Simulation summary

Crystal  Symmetry  Case  Functional  Remark  Result
Ag-Cu compound Ag3Cu4  R3, No. 146  Li-for-Cu substitution (site 1 of 2), 25% Li  r2SCAN  -  unit cell dimension a 7.171 Å; unit-cell edge length c 6.730 Å; doped-site bond distance d_avg, averaged over the 12 nearest neighbours 2.723 Å; per-atom volume change ΔV/V0 1.580 %
hcp Ag  P6_3/mmc, No. 194  substitutional Zr atom, 1 in 36  r2SCAN+SOC  -  mean density of states in a window of roughly ±0.4 eV centred on EF 0.329 states/eV per atom
TiSn2PtSe8  P1  neutral Se vacancy (site 7 of 8), 24-atom cell  HSE06  -  mean density of states in a window of roughly ±0.4 eV centred on EF 0.204 states/eV per atom
MgCoGe  P4/nmm  (100) surface, 9.6 Å film  r2SCAN  -  mean density of states in a window of roughly ±0.2 eV centred on EF 0.823 states/eV per atom
FeAs  -  (001) film, about 9 Å thick  HISS  not the ground state  mean density of states in a window of roughly ±0.2 eV centred on EF 0.176 states/eV per atom; spin polarization ratio near the Fermi energy 75.91 %; maximum local spin moment 3.002 μB
TiCsO6I(11-20) slab  P312, No. 149  7.8 Å film  HSE06  -  average nearest-neighbour interatomic distance 1.942 Å; extent of the slab's atomic coordinates along the surface normal 7.871 Å; minimum distance between any two atoms 1.625 Å
Ta-W-Mo compound Ta3W2Mo3  Immm, No. 71  (010) surface, 9.0 Å film  PET-OMAD-S (machine-learned potential)  -  E_surf 3.11 J m⁻²
platinum iron nickel silicide (Pt2FeNi2Si2)  C2/m, No. 12  -  r2SCAN  -  net magnetization 0.41 μ_B/atom
tantalum niobium tungsten carbide (Ta2NbW3C6)  Cm, No. 8  neutral W vacancy defect (site 2 of 3), 24-atom cell, from the pure elements  PET-OMAD-S (machine-learned potential)  -  energy of formation 5.98 eV
Ta-W-Mo compound Ta4W3Mo4  C2/m, No. 12  -  r2SCAN+D3(BJ)-ATM  -  mean density of states in a window of roughly ±0.4 eV centred on EF 0.520 states/eV per atom
Y-Pd-Ag compound Y3PdAg2  P-3m1, No. 164  Li-for-Pd substitution, 1 in 6  optPBE-vdW  doubtful: it includes the strain energy of another functional's geometry  ΔE_sub 1.82 eV
Bi2CoSc3Zr2Hf  Amm2, No. 38  -  EV93  -  mean density of states in a window of roughly ±0.4 eV centred on EF 0.868 states/eV per atom
Y2Cu3Si  Pmm2  Al substituting for Si, 1 in 4  PET-MAD-S 1.6 (machine-learned potential)  -  ΔE_sub 0.70 eV
AgPS(100) slab  Pnma, No. 62  17.7 Å film  HSE06  -  computed direct gap Eg,dir 1.034 eV
Sc-Zr-Rh compound Sc5ZrRh6  C2/m, No. 12  Pd-for-Rh substitution (next to 6 Sc and 2 Zr), 1 in 18  SevenNet-l3i5 (machine-learned potential)  -  ΔE_sub 0.28 eV
Mn-Cu-Ga compound MnCuGa  P-62m, No. 189  -  r2SCAN  -  mean density of states in a window of roughly ±0.2 eV centred on EF 0.468 states/eV per atom; spin polarization ratio near the Fermi energy -36.08 %; maximum local spin moment 3.777 μB
Hf2NiZnN  P4/nmm  (100) surface, 8.5 Å film  r2SCAN  -  work function Φ 3.83 eV
zirconium niobium nitride (ZrNb2N3)  R32, No. 155  -  vdW-DF-cx  -  mean density of states in a window of roughly ±0.4 eV centred on EF 0.343 states/eV per atom
BaAgSi  Immm  (100) surface, 6.7 Å film  HISS  -  mean density of states in a window of roughly ±0.2 eV centred on EF 0.568 states/eV per atom
CsYMnBr6  P312  (11-20) surface, 10.5 Å film  HSE06  -  E_vac − E_VBM 7.10 eV
palladium selenide (Pd2Se3)  R-3c, No. 167  -  HSE06  -  mean density of states in a window of roughly ±0.4 eV centred on EF 0.425 states/eV per atom
LuScS2Br2  Pmm2  sheet, 2 layers  rev-vdW-DF2  -  computed direct gap Eg,dir 2.150 eV
CaZnSn  -  (001) film, about 8 Å thick (on the ordered crystal's own axes)  PBEsol  -  work function Φ 2.80 eV
V-Cr-Mn compound VCr2Mn  F-43m, No. 216  (110) surface, 6.0 Å film  PBEsol+DMFT  -  computed band gap 0.00 eV